Compound, Symmetry, Method, Remark, Result
BeCa5MgMn11P12, P1, r²SCAN, -, largest atomic moment 3.89 μB; magnetisation 0.00 T; lead of parallel spins over the best other order -407 meV per magnetic atom
FePt2, I4/mmm, r²SCAN, -, largest atomic moment 3.34 μB; magnetisation 1.05 T; size of the spin polarisation at Fermi level 41 %; lead of parallel spins over the best other order 14 meV per magnetic atom
ClFNb2O11Ta3, Cmcm, r2SCAN+D4, -, largest atomic moment 0.20 μB; magnetisation 0.00 T; size of the spin polarisation at Fermi level 0.00 %; lead of parallel spins over the best other order -16.4 meV per magnetic atom
In31MoO32, P4mm, r2SCANh, the magnetic order is undecided, largest atomic moment 1.55 μB; magnetisation 0.03 T
Mg15Ni16O32Pd, I4/mmm, r2SCAN+U, -, largest atomic moment 1.65 μB; magnetisation 0.00 T; lead of parallel spins over the best other order -121 meV per magnetic atom
N48RuW7Zr24, Cm, r²SCAN, the magnetic order is undecided, largest atomic moment 0.74 μB; magnetisation 0.02 T; lead of parallel spins over the best other order -1 meV per magnetic atom
SrTa19Ru10, P4/mmm, r²SCAN, the magnetic order is undecided, largest atomic moment 0.17 μB; magnetisation 0.02 T; size of the spin polarisation at Fermi level 15 %; lead of parallel spins over the best other order 0.0 meV per magnetic atom
Co2IrRu2Sc12Sn, Immm, r²SCAN, the magnetic order is undecided, largest atomic moment 0.16 μB; magnetisation 0.00 T; size of the spin polarisation at Fermi level 2 %; lead of parallel spins over the best other order 0.0 meV per magnetic atom